| crystal | space group | case | method | remark | specific surface energy [J/m2] |
|---|---|---|---|---|---|
| Pt7IrO15F(10-10) surface | P3_2 | - | DFT (r2SCAN) | - | 1.63 |
| Zr6ReZn5 intermetallic | Cmmm | (100) surface plane | DFT (r2SCAN) | - | 1.85 |
| CuAlTe2 | I-42d | (110) surface | r²SCAN+rVV10 | - | 0.52 |
| Ba16OsW7O40 | Cm | (20-1) surface | DFT (r2SCAN) | may be polar | 0.56 |